## InGaSb$_{2}$ (Cm)
PET-OMat-S (machine-learned potential) results
E$_{rel}$ (reference: Cm ordering, 39% unlike pairs): 7.031 meV atom⁻¹

## In$_{2}$SeS (Cm)
PBEsol+D3(BJ) results
remark: doubtful: it includes the strain energy of another functional's geometry
E$_{rel}$ (reference: Cm ordering, 39% unlike pairs): 1.993 meV atom⁻¹

## Ge$_{2}$SeTe (Cm), Cm ordering, 56% unlike pairs
r²SCAN results
E$_{rel}$ (reference: Cm ordering, 39% unlike pairs): -3.136 meV atom⁻¹

## MgZn$_{2}$O$_{3}$ (Cm), Cm ordering, 44% unlike pairs
GGA-PBE results
E$_{rel}$ (reference: Cm ordering, 39% unlike pairs): -1.348 meV atom⁻¹